Calculations on Sr/Si co-substituted wurtzite AlN with cation-site fractions of 8.33% Sr and 8.33% Si (stress-free, one quasi-random Al40Sr4Si4N48 cell, single domain) with LDA (remark: not checked against measurements) yield a piezoelectric constant e33 of 1.42 C/m², a piezoelectric constant e31 of -0.49 C/m², a piezoelectric constant e15 of -0.45 C/m² and a piezoelectric constant e31,f of a clamped film of -0.97 C/m². With HSE06, we obtain for boron-doped wurtzite AlN (8.33% of cation sites) with dopants filling consecutive basal planes in turn (stress-free, Al44B4N48 cell, single domain) (remark: not checked against measurements) a piezoelectric constant e33 of 1.55 C/m², a piezoelectric constant e31 of -0.55 C/m², a piezoelectric constant e15 of -0.27 C/m² and a piezoelectric constant e31,f of a clamped film of -1.00 C/m². With HSE06, we obtain for wurtzite Al0.67Sc0.33N with Si on 2.08% of the cation sites and C on 2.08% of the anion sites (stress-free, one quasi-random Al31Sc16SiCN47 cell, single domain) (remark: not checked against measurements) a piezoelectric constant e33 of 2.56 C/m², a piezoelectric constant e31 of -0.76 C/m², a piezoelectric constant e15 of -0.23 C/m² and a piezoelectric constant e31,f of a clamped film of -2.40 C/m². With LDA, we obtain for polar orthorhombic (space group No. 29) HfO2 with Zr on 75% of cation sites, the dopants arranged to fill adjacent cation planes normal to c in turn (stress-free, Zr24Hf8O64 cell, single domain, axis 1 the long one and 3 along the polarization as counted from fluorite) (remark: not checked against measurements) a piezoelectric constant e33 of -1.69 C/m², a piezoelectric constant e31 of -1.22 C/m², a piezoelectric constant e32 of -1.61 C/m², a piezoelectric constant e15 of -0.18 C/m² and a piezoelectric constant e24 of 0.76 C/m². Calculations on Mg/Si co-substituted wurtzite GaN with cation-site fractions of 8.33% Mg and 8.33% Si ((0001) film at -2% biaxial strain, one quasi-random Ga40Mg4Si4N48 cell, single domain) with r²SCAN+rVV10 (remark: not checked against measurements) yield a piezoelectric constant e33 of 0.57 C/m², a piezoelectric constant e31 of -0.64 C/m², a piezoelectric constant e15 of -0.43 C/m² and a piezoelectric constant e31,f of a clamped film of -0.78 C/m². Calculations on wurtzite-structure AlN alloyed with B at 16.7% cation-site occupancy, B atoms filling entire columns along c (stress-free, Al40B8N48 cell, single domain) with r2SCAN (remark: not checked against measurements) yield a piezoelectric constant e33 of 1.36 C/m², a piezoelectric constant e31 of -0.50 C/m², a piezoelectric constant e15 of -0.17 C/m² and a piezoelectric constant e31,f of a clamped film of -0.93 C/m². With HSE06, we obtain for AlN in the wurtzite structure with 12.5% Mg and 12.5% Hf cation substitution and sequential dopant filling of adjacent basal planes (stress-free, Al36Mg6Hf6N48 cell, single domain) (remark: not checked against measurements) a piezoelectric constant e33 of 1.32 C/m², a piezoelectric constant e31 of -0.47 C/m², a piezoelectric constant e15 of -0.43 C/m² and a piezoelectric constant e31,f of a clamped film of -0.95 C/m². With r2SCAN, we obtain for wurtzite AlN with Mg on 12.5% of the cation sites and Ge on 12.5% of the cation sites (stress-free, one quasi-random Al36Mg6Ge6N48 cell, single domain) (remark: not checked against measurements) a piezoelectric constant e33 of 1.36 C/m², a piezoelectric constant e31 of -0.55 C/m², a piezoelectric constant e15 of -0.31 C/m² and a piezoelectric constant e31,f of a clamped film of -0.94 C/m².